DFT results

Si(100)-(2×1) with one NH2 and one H per dimer, all NH2 on the same side of the dimer row, reaction N-H* + MoO2Cl2 → N-MoO2Cl* + HCl (first ligand exchange), 1.18 nm² slab cell by r²SCAN+rVV10 → ZPE correction to the activation barrier, relative to the adsorbed state -0.10 eV, ZPE correction to the transition state energy, referenced to the separated reactants -0.02 eV, change in zero-point energy on adsorption, before reaction 0.09 eV, difference in zero-point energy between the separated products and the separated reactants (products minus reactants) -0.11 eV